Simulation summary

* gas-phase dissociative ionization e⁻ + YEtCl2 → YCl2⁺ + C2H5 + 2 e⁻: ωB97M-V//ωB97X-D3(BJ) (remark: not checked against measurements) thermochemical threshold energy at 0 K 9.41 eV
* Cu (Fm-3m), Ag-Cl pair (Ag on Cu's site and Cl on Cu's site), 108-site supercell, 3.50 Å apart, on lattice sites 3.57 Å apart, sharing 4 host neighbours: r²SCAN (remark: this method missed its lab check on indium's pairs in Cu and Ag) binding energy (positive if they attract) 0.054 eV